Computed values

According to r²SCAN, a dilute solid solution of fluorine in Hf5Al2C3 in R-3m has a C-site substitutional solution enthalpy of F of -2.88 eV, a heat of solution of fluorine on the carbon sublattice at the solubility limit of 2.12 eV and a ΔV per F-for-C substitution of -0.9 Å^3. At the r²SCAN level, a dilute F solute in Ti2NbC3 in Pnma shows a C-site substitutional solution enthalpy of F of -4.28 eV, a heat of solution of fluorine on the carbon sublattice at the solubility limit of 0.16 eV and a ΔV per F-for-C substitution of 3.7 Å^3. According to r²SCAN, a dilute solid solution of fluorine in ZrNb5C5 in C2/m has a C-site substitutional solution enthalpy of F of -3.73 eV, a heat of solution of fluorine on the carbon sublattice at the solubility limit of 1.10 eV and a ΔV per F-for-C substitution of 3.8 Å^3. According to r²SCAN, a dilute solid solution of fluorine in Ti3VC4 in Cmmm has a C-site substitutional solution enthalpy of F of -3.91 eV, a heat of solution of fluorine on the carbon sublattice at the solubility limit of 0.30 eV and a ΔV per F-for-C substitution of 4.4 Å^3. According to r²SCAN, a dilute F solute in ZrTa3C4 in I4/mmm has a C-site substitutional solution enthalpy of F of -2.62 eV, a heat of solution of fluorine on the carbon sublattice at the solubility limit of 1.98 eV and a ΔV per F-for-C substitution of 5.5 Å^3.